When the reaction O-SiH3* + AcOH → O-SiH2(OAc)* + H2 (co-reactant's ligand exchange; following O-H* + SiH3(NiPr2) → O-SiH3* + HNiPr2; the grafted Si is bonded to one O of the surface) on α-cristobalite SiO2(101) with 4.9 single silanols per nm² (1.63 nm² cell) is calculated with transition-state theory on RPBE//r2SCAN+rVV10 (remark: r2SCAN+rVV10 missed its lab check on barriers), the log10 of the rate constant of crossing the barrier in s⁻¹ (from the adsorbed state, 300 °C) is -0.1 and the log10 of the rate constant of crossing the barrier in s⁻¹ (from the adsorbed state, 400 °C) is 1.6.